PBEsol predicts that ordered Ge$_{0.9375}$Si$_{0.0625}$ [Pm, monoclinic] (uniaxial strain ε = -4.5% along [010]) has a cell volume per atom of 22 Å³ per atom.

PET-OMat-S (machine-learned potential) predicts that Mn$_2$Mg$_2$N [P4/mmm, tetragonal] (uniaxial strain ε = +0.5% along [100]) (remark: not the ground state) has a cell volume per atom of 14 Å³ per atom.

LDA predicts that NaBiF4 [R-3m] (remark: without LO-TO splitting) has a top zone-centre optical mode of 443 1/cm.

PET-OMat-S (machine-learned potential) predicts that ordered Ge$_{0.125}$Si$_{0.875}$C [P3m1, trigonal] has a cell volume per atom of 11 Å³ per atom.

LDA gives ordered ZnS$_{0.8}$Se$_{0.2}$ [Immm, orthorhombic] an enthalpy of formation of -0.6 eV atom⁻¹.

PBE gives GeSi4 [Cm] a unit-cell edge length a of 12.96 Å, a lattice parameter b of 3.911 Å, a lattice parameter c of 9.573 Å, a mass density of 2.909 g/cm³, a mean nearest-neighbour (NN) spacing of 2.379 Å and a β (conventional cell) of 119.5 degrees.

r²SCAN+rVV10 predicts that Ti$_4$CN$_3$ [Cmmm, orthorhombic] (biaxially strained by -2% in the (001) plane) has a N(E) within ~0.2 eV of E$_F$ of 0.350 states/eV per atom.

MACE-MPA-0 (machine-learned potential) predicts that Zr3Si3N8 [P-6] has a softest optical mode frequency at q = 0 (negative if unstable) of -211.7 1/cm.